DFT results

At the HSE06 level, PdTe₅ (space group P2/m, No. 10) shows a calculated band-gap energy (incl. SOC) of 0.00 eV. According to r²SCAN, HfInSc₂ (space group P2₁/m, No. 11) has a calculated band-gap energy (incl. SOC) of 0.00 eV. At the r²SCAN level, Au₄BaLa (space group P6/mmm, No. 191) shows a calculated band-gap energy (incl. SOC) of 0.00 eV. At the r²SCAN level, AuLaSi (space group P6̄m2, No. 187) shows a calculated band-gap energy (incl. SOC) of 0.00 eV. At the r²SCAN level, ScPt3Zn2 (space group P4/mmm) shows a calculated band-gap energy (incl. SOC) of 0.00 eV. At the r²SCAN level, Ru₅Si₂TaZr₂ (space group P4/mbm, No. 127) shows a calculated band-gap energy (incl. SOC) of 0.00 eV. At the HSE06 level, BaCuS₄Sn₂ (space group Cmcm, No. 63) shows a calculated band-gap energy (incl. SOC) of 0.00 eV. According to HSE06, BiCuYb (space group P6₃/mmc, No. 194) has a calculated band-gap energy (incl. SOC) of 0.00 eV. At the r²SCAN level, Ir₆La₁₂Ru (space group R3̄, No. 148) shows a calculated band-gap energy (incl. SOC) of 0.00 eV. According to r²SCAN+rVV10, Bi₂CdSn (space group I4̄2d, No. 122) has a calculated band-gap energy (incl. SOC) of 0.00 eV. According to r²SCAN, Ni₄Sb₁₂Sr (space group Im3̄, No. 204) has a calculated band-gap energy (incl. SOC) of 0.00 eV. According to r²SCAN, OSbSc₂ (space group Pmmn, No. 59) has a calculated band-gap energy (incl. SOC) of 0.00 eV. According to r²SCAN, InRu₄Sb₁₂ (space group Im3̄, No. 204) has a calculated band-gap energy (incl. SOC) of 0.00 eV. At the r²SCAN level, AlAu₂CaGa (space group I4̄m2, No. 119) shows a calculated band-gap energy (incl. SOC) of 0.00 eV. According to HSE06, La₂NiP₂Pt (space group P6̄m2, No. 187) has a calculated band-gap energy (incl. SOC) of 0.00 eV. At the r²SCAN level, AlAu₄Li₂Sn (space group R3̄m, No. 166) shows a calculated band-gap energy (incl. SOC) of 0.00 eV. At the r²SCAN level, AuLaSi₃ (space group P2/m, No. 10) shows a calculated band-gap energy (incl. SOC) of 0.00 eV. At the r²SCAN level, ScTi2SnC (space group P4/mmm) shows a calculated band-gap energy (incl. SOC) of 0.00 eV. According to HSE06, IrRuScSn (space group F4̄3m, No. 216) has a calculated band-gap energy (incl. SOC) of 0.00 eV. According to r²SCAN, CuLuSn (space group P6₃/mmc, No. 194) has a calculated band-gap energy (incl. SOC) of 0.00 eV. At the r²SCAN level, Ag₃CmS₃ (space group R3̄, No. 148) shows a calculated band-gap energy (incl. SOC) of 1.22 eV. According to r²SCAN, Ga₂IrTi₃ (space group C2/c, No. 15) has a calculated band-gap energy (incl. SOC) of 0.00 eV. At the r²SCAN level, Np₅P₆Y (space group C2/m, No. 12) shows a calculated band-gap energy (incl. SOC) of 0.00 eV. At the HSE06 level, Ac₄Al₃NiO₁₂ (space group I4/mmm, No. 139) shows a calculated band-gap energy (incl. SOC) of 2.04 eV. At the r²SCAN+rVV10 level, PdSe₂Te₂ (space group C2/m, No. 12) shows a calculated band-gap energy (incl. SOC) of 0.00 eV. According to r²SCAN, Ga₃Ge₂IrLa₃ (space group P6̄2m, No. 189) has a calculated band-gap energy (incl. SOC) of 0.00 eV. At the r²SCAN+rVV10 level, Te₄Ti₂V (space group C2/m, No. 12) shows a calculated band-gap energy (incl. SOC) of 0.00 eV. At the r²SCAN level, Cu₂La₃Pt₄ (space group C2/m, No. 12) shows a calculated band-gap energy (incl. SOC) of 0.00 eV. According to r²SCAN+rVV10, Pd₅SnTe₂ (space group I4/mmm, No. 139) has a calculated band-gap energy (incl. SOC) of 0.00 eV. According to r²SCAN, Al₅NiPtSr (space group Imm2, No. 44) has a calculated band-gap energy (incl. SOC) of 0.00 eV. At the r²SCAN level, SiSn₃V₁₂ (space group Pmmm, No. 47) shows a calculated band-gap energy (incl. SOC) of 0.00 eV. According to r²SCAN, Ta2MnRu (space group Fm-3m) has a calculated band-gap energy (incl. SOC) of 0.00 eV.